First-principles data

YAlSi (space group P-6m2, no. 187) | DFT (r2SCAN) | ΔH_f -0.66 eV atom⁻¹
Ag3Ir5S9 (space group R-3, no. 148) | hybrid DFT (HSE06) | magnetization M 0.00 μ_B/atom
ZrSnO4 (space group I-4m2, no. 119), temperature: 300 | Boltzmann equation in PET-MAD, on a structure that the potential relaxed and DFT didn't | isotropic average of the lattice thermal conductivity κ_l at room temperature from MLP-based BTE calculations 19.19 W/(m·K) | largest principal value of the lattice thermal conductivity tensor at room temperature (machine learning interatomic potential, phonon BTE) 23.11 W/(m·K) | κ_L along the lowest-κ direction at room temperature (MLIP, BTE) 11.35 W/(m·K) | anisotropy factor κ_lat(max)/κ_lat(min) at room temperature from the BTE with MLIP force constants 2.03 | average lattice thermal conductivity without isotope scattering at room temperature from the Boltzmann transport equation with a machine-learned interatomic potential 19.50 W/(m·K) | average phonon linewidth-to-frequency ratio at room temperature from the Boltzmann transport equation with a machine-learned interatomic potential 1.24 %
Nb8SiO22 (space group C2, no. 5) | r²SCANh | V/N 13.2 A^3/atom
MgAl2Te4 (space group Pmm2) | r²SCAN+rVV10 | magnetization M 0.00 μ_B/atom
rhombohedral BiI3 (space group R-3) | r²SCAN+D4 (remark: without LO-TO splitting) | ω_max(Γ) 138 cm-1
CClF3 (11-20) (space group R3m, no. 160) | r²SCAN+rVV10 | surface energy σ 0.08 J m⁻²
1T-RhTe2 | r²SCAN+rVV10 | magnetization M 0.00 μ_B/atom